First-principles data

Calculations on an interstitial argon atom in zinc-blende InP in F-43m (lowest-energy state along the hop path) with DFT (PBEsol) (remark: a rival form or path lies close; the same calculation in r2SCAN missed its lab check) yield an Ω_rel at q = 0 of 24.5 Å^3.
Calculations on HfS2 in space group P-3m1 doped to 3.1×10²⁰ cm⁻³ with V on the Hf sublattice (2.08% of sites) (neutral dopants periodically arranged in the layered bulk, cell fixed to the undoped r2SCAN+rVV10 one, spin-orbit interaction omitted) with LAK on r2SCAN+rVV10 geometries (remark: not checked against measurements) yield a vanadium character of the conduction band edge of 2.2 % and a CB edge exchange splitting (minority spin minus majority spin) of -0.002 eV.
With HSE06 on r2SCAN geometries, we obtain for an In atom (bonded to 6 O; 3.48 Å from the defect) at an O vacancy holding one H (charge +1; as H on metal; the missing O was bonded to 4 Zn; nearest metals Zn at 1.9 Å, Zn at 1.9 Å, Zn at 2.4 Å, Zn at 3.1 Å and Zn at 3.2 Å) in amorphous In-Zn oxide (In:Zn = 1:2) (remark: such values missed their lab check, which had only other elements; a learned potential made the glass; the sign means little, as η is near 1) a ¹¹⁵In quadrupole coupling C_Q (eQV_zz/h) of -199 MHz.
Calculations on a magnesium-for-indium substitution in indium aluminum phosphide InAlP2 in P-4m2 with hybrid DFT (HSE06) (remark: not checked against measurements) yield a q_max (stable charge states) of 0.00 e and a lowest stable charge state of -1 e.
Calculations on a surface O atom (bonded to Ta, and to Ta of the adsorbate; 1.0 Å below the adsorbate-free surface's top heavy atom) beside the adsorbed product of the step O-H* + TaCl5 → O-TaCl4* + HCl on a-Ta2O5 (4.7 OH/nm²) (areal coverage of 0.79 per square nanometer) with r2SCAN ΔSCF on r2SCAN+rVV10 geometries (remark: its lab check passed, but had no case like this; one small patch, and a learned potential made the glass; the surface is metastable, as it has a lower form; the product may have lower forms) yield an E_B(O 1s) (adsorbate-free surface E_vac = 0, calibrated to one experimental line) of 535.96 eV, a XPS chemical shift of O 1s from the substrate component of 0.72 eV, an initial-state contribution to the substrate-referenced oxygen 1s binding-energy shift of 0.58 eV and an O 1s core-level shift from the substrate line (final-state part only) of 0.14 eV.
With rev-vdW-DF2, we obtain for the saddle point for C migration into the Al/Ru-terminated (110) surface of RuAl (C areal density 1.3 nm⁻², path endpoints: lowest-energy subsurface sites ≤ 2.15 Å and 2.15–4.3 Å deep) a C local-mode frequency, lower of two normal to the migration path, host frozen of 435 cm⁻¹ and a C vibrational frequency (higher of two transverse modes, frozen lattice) of 924 cm⁻¹.
Calculations on a selenium-for-oxygen substitution in trigonal YOF with hybrid DFT (HSE06) (remark: the host's gap may be too narrow) yield a transition level (+4/+2) above E_v of 1.69 eV, a transition level (+4/+2) below E_c of 4.95 eV, a transition level (+2/0) above E_v of 2.13 eV and a transition level (+2/0) below E_c of 4.51 eV.
Calculations on Ga on Al's site next to a vacancy of Al in wurtzite AlN in P63mc (net spin 2 μB at charge +1 and 3 μB at charge 0) with HISS (remark: may be a broken-symmetry spin state; such values missed their lab check) yield a relaxation energy in charge state +1, from the equilibrium geometry of charge state 0 of 0.77 eV, a Huang–Rhys factor S for relaxation in charge state +1 from the geometry of charge state 0 of 11, an effective vibrational energy ħΩ of the charge +1 state along the +1/0 configuration coordinate of 63 meV, a relaxation energy in charge state 0, from the equilibrium geometry of charge state +1 of 0.58 eV, a Huang–Rhys factor S for relaxation in charge state 0 from the geometry of charge state +1 of 8.0 and an effective vibrational energy ħΩ of the charge 0 state along the +1/0 configuration coordinate of 62 meV.